Simulation summary

Q: What does HSE06 give for fluorine substituting for oxygen in amorphous InGaZnO4 with a low density of 4.75 g/cm³ (mean over sites) (remark: a learned potential made the glass; not checked against measurements; the sites that gave a value needn't be typical)?
A: The reaction energy of filling the O vacancy (negative if favourable) (from ½F2, charge +2 when empty and +1 when filled, Fermi level at the conduction band minimum) is -4.97 eV.